Computed values

Formula, Space group, System, Functional, Result
hexagonal WSnSe4, "P-6m2, #187", "indium at the tin position (In_Sn), substituted fraction x = 1/4", PBE+D3(BJ), lattice constant a 3.496 Å; lattice constant c 12.61 Å; mean distance from the doped site to its 6 nearest neighbours 2.702 Å; change in volume per atom -0.431 %
ScS, -, "(001)-oriented film, approximately 8 Å thick, with Sn on the outermost Sc sites", PBEsol, work function 3.65 eV
orthorhombic TiRuIr2O8, "Pmmm, #47", "fluorine at the oxygen position (F_O) (next to 2 Ir and 1 Ru), substituted fraction x = 1/16", PBE, lattice constant a 3.129 Å; lattice constant b 6.553 Å; lattice constant c 6.430 Å; mean distance from the doped site to its 3 nearest neighbours 2.112 Å; change in volume per atom 1.704 %
AlBAs2, -, "(11-20)-oriented film, ~9 Å thick ({110} of the parent cubic lattice), outermost As replaced by Sb", WC, electron affinity 4.38 eV